crystal & symmetry & system & theory & calculated direct band gap [eV] & lab value \\
\hline
orthorhombic SnSiO$_4$ & #65 & under an applied pressure of 10 GPa & vdW-DF3-opt2 & 2.674 & - \\
wolframite-type gallium orthotantalate & #13 & uniaxial [100] strain of -0.5% & DD-RSH-CAM & 6.627 & - \\
Cs3NaMoWO8 & P3m1 & +1% biaxial strain in the (0001) plane & HSE06 & 6.250 & - \\
orthorhombic SrVNO$_2$ & #46 & - & GW (G0W0 from r2SCAN) & 3.162 & - \\
rhombohedral CdGaSbS & #160 & (11-20) plane strained biaxially by -2.4% & HSE03 & 0.703 & - \\
Mg3Al3Sb3SO2 & Cm & on the lattice of Cd3Al3Sb3SO2 & HSEsol & 0.491 & - \\
anti-ReO3 cuprous nitride & - & +2.4% (110) biaxial strain, out-of-plane dimension fixed & PBEsol+U & 1.851 & Cu3N (Pm-3m): smallest direct gap 1.79 eV (direct Tauc gap, N-rich film sputtered in pure N2 at 3.5 Pa, surface oxidised, transmission) \\
tetragonal K$_3$InBr$_4$ & #139 & (001) plane strained biaxially by +3.6% & DSH & 4.685 & - \\
rhombohedral HgMg$_4$Se$_2$Te$_3$ & #160 & - & PBEsol & 0.762 & - \\
hexagonal NaAlPH & #186 & under an applied pressure of 2.5 GPa & AM05 & 2.933 & - \\
BaMgS2O8 & R-3 & +2.4% biaxial strain in the (10-10) plane, other dimensions held & HSE06 & 7.920 & - \\
tetragonal CsNaLiTaS$_4$ & #82 & under an applied pressure of 1 GPa & PBEsol & 2.561 & - \\
rhombohedral SnSi$_3$ & #160 & - & rSCAN & 0.615 & - \\
monoclinic CdHgS$_2$ & #5 & (010) plane strained biaxially by -1.2% & PBEsol & 0.889 & - \\
tetragonal SrAgSeCl & #129 & lattice fixed to that of SrAgTeCl & PBEsol & 0.871 & - \\
BeZnO2 & I-42d & +1.5% biaxial strain in the (100) plane, other dimensions held & HSE06 & 4.455 & - \\